Calculated properties

Calculations on polar orthorhombic (Pca21) Hf0.5Zr0.5O2 with Ce on 9.38% of the cation sites (stress-free, one quasi-random Zr15Hf14Ce3O64 cell, single domain, axis 1 the long one and 3 along the polarization as counted from fluorite) with LDA (remark: not checked against measurements) yield an elastic modulus C11 of 393 GPa, an elastic modulus C22 of 397 GPa, an elastic modulus C33 of 383 GPa, an elastic modulus C23 of 143 GPa, an elastic modulus C13 of 137 GPa and an elastic modulus C12 of 166 GPa.

With r²SCAN, we obtain for Dy-doped wurtzite GaN with Dy on 25% of cation sites (stress-free, one quasi-random Ga36Dy12N48 cell, single domain) (remark: not checked against measurements) an elastic modulus C11 of 259 GPa, an elastic modulus C12 of 126 GPa, an elastic modulus C13 of 113 GPa, an elastic modulus C33 of 252 GPa and an elastic modulus C44 of 70 GPa.

Calculations on wurtzite Al0.67Sc0.33N alloyed with Mg and Hf at 2.08% and 2.08% of the cation sites, respectively (stress-free, one quasi-random Al30Sc16HfMgN48 cell, single domain) with GGA-PBEsol (remark: not checked against measurements) yield an elastic modulus C11 of 290 GPa, an elastic modulus C12 of 149 GPa, an elastic modulus C13 of 132 GPa, an elastic modulus C33 of 174 GPa and an elastic modulus C44 of 97 GPa.

With GGA-PBEsol, we obtain for wurtzite Al0.75Sc0.25N alloyed with Ca and Hf at 4.17% and 4.17% of the cation sites, respectively (stress-free, one quasi-random Al32Sc12Hf2Ca2N48 cell, single domain) (remark: not checked against measurements) an elastic modulus C11 of 283 GPa, an elastic modulus C12 of 145 GPa, an elastic modulus C13 of 128 GPa, an elastic modulus C33 of 203 GPa and an elastic modulus C44 of 91 GPa.

With GGA-PBEsol, we obtain for B-doped wurtzite Al0.67Sc0.33N with B on 8.33% of cation sites ((0001) film at -3% biaxial strain, one quasi-random Al28Sc16B4N48 cell, single domain) (remark: not checked against measurements) an elastic modulus C11 of 294 GPa, an elastic modulus C12 of 160 GPa, an elastic modulus C13 of 123 GPa, an elastic modulus C33 of 228 GPa and an elastic modulus C44 of 69 GPa.

With r2SCAN+rVV10, we obtain for Pca2₁ ZrO2 with 3.12% Sr on cation sites, compensated by vacancies on 1.56% of O sites ((001) film at -1% biaxial strain, one quasi-random Zr31SrO63 cell, single domain, axis 1 the long one and 3 along the polarization as counted from fluorite) (remark: not checked against measurements) an elastic modulus C11 of 394 GPa, an elastic modulus C22 of 364 GPa, an elastic modulus C33 of 372 GPa, an elastic modulus C23 of 127 GPa, an elastic modulus C13 of 122 GPa and an elastic modulus C12 of 164 GPa.

With LDA, we obtain for polar orthorhombic (Pca21) ZrO2 with Al on 12.5% of the cation sites, Ge on 6.25% of the cation sites and compensating vacancies on 3.12% of the O sites (stress-free, one quasi-random Zr26Al4Ge2O62 cell, single domain, axis 1 the long one and 3 along the polarization as counted from fluorite) (remark: not checked against measurements; the polar phase is strongly distorted) an elastic modulus C11 of 256 GPa, an elastic modulus C22 of 351 GPa, an elastic modulus C33 of 330 GPa, an elastic modulus C23 of 128 GPa, an elastic modulus C13 of 89 GPa and an elastic modulus C12 of 116 GPa.

Calculations on Pca2₁ HfO2 with 6.25% In on cation sites, compensated by vacancies on 1.56% of O sites ((001) film at +2% biaxial strain, one quasi-random Hf30In2O63 cell, single domain, axis 1 the long one and 3 along the polarization as counted from fluorite) with r²SCAN (remark: not checked against measurements) yield an elastic modulus C11 of 221 GPa, an elastic modulus C22 of 368 GPa, an elastic modulus C33 of 367 GPa, an elastic modulus C23 of 110 GPa, an elastic modulus C13 of 63 GPa and an elastic modulus C12 of 68 GPa.